First-principles data

PET-OMat-S (machine-learned potential) run on HfSiC2 (R3m), Nb substituting for Hf, under +2.25% of biaxial strain in the (0001) plane (on the ordered crystal's own axes), 1 in 7 finished: substitution energy E_sub = 0.5 eV
LDA run on ordered Al0.25Ga0.75P (P-43m, No. 215), Sn_Ga defect, 1 in 12 finished: substitution energy E_sub = 1.8 eV
GGA-PBE run on ordered MgTe0.5Se0.5 (P-4m2, No. 115), I_Te defect, 1 in 8 finished: substitution energy E_sub = 1.2 eV
GGA-PBE run on ZrNbCN (P4/mmm, No. 123), P_C defect, under +3.6% of biaxial strain in the (001) plane (on the ordered crystal's own axes), 1 in 8 (remark: doubtful: it includes the strain energy of another functional's geometry) finished: substitution energy E_sub = 0.5 eV
MACE-MPA-0+D3(BJ) (machine-learned potential) run on Ga5AlN4As2 (P3m1, No. 156), O_N defect (site 2 of 4), 1 in 12 finished: substitution energy E_sub = -1.6 eV
GGA-PBE run on ZrCu2Cd (Fm-3m, No. 225), Pd_Cu defect, 1 in 16 finished: substitution energy E_sub = -0.7 eV
rev-vdW-DF2 run on rhombohedral graphite (C) (R-3m, No. 166), N_C defect, 1 in 32 finished: substitution energy E_sub = 0.8 eV
LDA run on RbSn2AsBr2 (P-6m2, No. 187), S_Br defect, 1 in 8 (remark: doubtful: it includes the strain energy of another functional's geometry) finished: substitution energy E_sub = 1.1 eV